Calculated properties

1. tetragonal V5B2Ge (I4/mcm), neutral oxygen interstitial, 32-atom cell: SOGGA11 electronic DOS in a window of about ±0.4 eV centered on the Fermi energy 0.472 states/eV per atom
2. TaAl6, film with its surfaces parallel to the (101) planes, about 8 Å thick ({771} on the underlying cubic axes), with Cu for the outermost Al: HSE06 electronic DOS in a window of about ±0.2 eV centered on the Fermi energy 0.427 states/eV per atom
3. tetragonal Y3Au2Al (P4/mmm), neutral boron interstitial, 24-atom cell: r²SCAN maximum host-atom displacement Δr_max 0.265 Å
4. Co2Ag2Cu, film with its surfaces parallel to the (001) planes, about 11 Å thick (on the ordered crystal's own axes): HSE06 calculated VBM–CBM gap 0.00 eV